First-principles data

According to SevenNet-l3i5 (machine-learned potential), SnZrNbWS8 (P-1, No. 2) has a mean atomic volume of 22 Å³ per atom.
At the DSH+SOC level, TaLiNa2S4 (P-42m, No. 111) shows a calculated minimum direct band gap of 6.426 eV.